Computed values

Crystal; Space group; Case; Theory; Density of states N(E) averaged over approximately EF ± 0.2 eV [states/eV per atom]
Sn₄SiGe₃; P3m1; [0001]–[11-20] shear strain: +3.6%; DFT (LDA); 0.054
NbMoS₂Se₂; P3m1; -; vdW-DF-cx; 0.471